Computed values

Compound  System  Functional  Remark  Hf-O distance at the transition state (a bond that the reaction forms) [Å]  N-Hf distance at the transition state (a bond that the reaction forms) [Å]  Hf-N distance at the transition state (a bond that the reaction breaks) [Å]  Lower bound on the transition state's imaginary frequency [cm-1]
a-HfO2 (6.7 OH/nm²)  reaction Hf(NEtMe)4 → Hf(NEtMe)3* + NEtMe* (Hf(NEtMe)4 = tetrakis(ethylmethylamido)hafnium), A = 1.19 nm² per cell  r2SCAN+rVV10  one patch of a glass that a learned potential made  2.34  2.23  2.99  46